Computed values

We ran HSE06 on O$_{F}$ in TiSr$_2$O$_3$F$_2$ (space group P4/nmm) (2c (0.25, 0.25, 0.56)) (remark: further charges may be stable) and found that its (0/1-) level relative to the valence band maximum is 0.61 eV and its (0/1-) level's depth below the conduction band minimum is 3.35 eV.

When F$_{S}$ in WS$_2$ (space group P-6m2) (2h site at (1/3, 2/3, 0.08), under growth conditions most favorable to the defect) is calculated with r²SCAN+rVV10 with HSE06 band edges, the E$_{form}$ (E$_F$ at midgap) is 1.83 eV.

We ran r²SCAN+rVV10 with HSE06 band edges on S on Bi's site in KBiS2 (space group R-3m) (in the growth that favours it most) (remark: further charges may be stable) and found that its E$_{form}$ (E$_F$ at midgap) is 1.66 eV.

We ran HSE06 on the (100) surface of double perovskite Ba2MgWO6 (space group Fm-3m) (ending in half a plane of Ba over O, from the bulk band edges) and found that its ionization energy is 4.60 eV.

We ran r²SCAN with HSE06 band edges on V$_{Ga}$ in Ga$_3$Fe (space group P4$_2$/mnm) (4c (0, 0.5, 0)) and found that its unpaired electron number in the q = +3 state is 6 and its unpaired electron number in the q = +2 state is 5.

We ran r²SCAN+rVV10 with HSE06 band edges on P$_{Si}$ in stannite-type CdCu$_2$SiTe$_4$ and found that its free-to-bound emission linewidth at 300 K (electron capture in charge state +1) is 0.19 eV.

We ran r²SCAN on the (310) surface of Ti3Co5B2 (space group P4/mbm) (ending in Ti2Co2B2 over Ti and, on the other side, ending in Ti over Ti and CoB) and found that its surface energy averaged over both terminations is 2.95 J/m2 and its isotropic part of the mean tensile surface stress is 2.1 N/m.

When Au$_{i}$ in ferroelectric orthorhombic HfO$_2$ is calculated with DD-RSH-CAM (remark: further charges may be stable), the (4+/3+) level relative to the valence band maximum is 1.01 eV, the (4+/3+) level's depth below the conduction band minimum is 6.18 eV, the (3+/2+) level relative to the valence band maximum is 2.25 eV, the (3+/2+) level's depth below the conduction band minimum is 4.94 eV, the (2+/1+) level relative to the valence band maximum is 2.40 eV and the (2+/1+) level's depth below the conduction band minimum is 4.78 eV.

We ran r²SCAN with HSE06 band edges on Mg$_{Sr}$ in MgSrP$_3$O$_2$N$_5$ (space group P2$_1$/c) and found that its (0/1-) level relative to the valence band maximum is 5.03 eV and its (0/1-) level's depth below the conduction band minimum is 0.59 eV.

When ordered Ba$_2$Ge$_{0.5}$Si$_{0.5}$S$_4$(100) (space group Pmc2$_1$) (S termination above Ba$_2$SiS$_2$, from the bulk band edges) is calculated with HSE06, the ionization energy is 6.28 eV.

We ran r²SCAN+rVV10 on BaTe$_2$F$_{10}$(100) (space group C2/c) (F termination above F and Te) and found that its surface formation energy is 0.23 J/m2.

We ran r²SCAN with HSE06 band edges on N$_{Se}$ in CdCu$_2$GeSeS$_3$ (space group Cm) (optimal growth conditions for forming the defect) and found that its defect formation energy at the valence band maximum (q = 0) is 3.32 eV and its defect formation energy at the valence band maximum (q = -1) is 3.39 eV.

We ran r²SCAN with HSE06 band edges on Cl on O's site in MgSO4 (space group Cmcm) (site 8g at 0.23 0.46 0.25) and found that its unpaired electron number in the q = +1 state is 0.00, its unpaired electron number in the q = 0 state is 1 and its unpaired electron number in the q = -1 state is 0.00.

When Sn on In's site in ZnInAsTe (space group R3m) is calculated with r²SCAN+rVV10 with HSE06 band edges, the (1+/0) level relative to the valence band maximum is 1.01 eV and the (1+/0) level's depth below the conduction band minimum is 0.01 eV.

We ran HSE06 on SiP$_2$Se$_6$ (space group R3) and found that its calculated monolayer band gap is 2.15 eV.

We ran r²SCAN on V$_4$SnS$_8$(210) (space group F-43m) (S termination above S (out of 3 S), V, 2 S (out of 3 S), V and Sn) and found that its surface formation energy is 0.43 J/m2.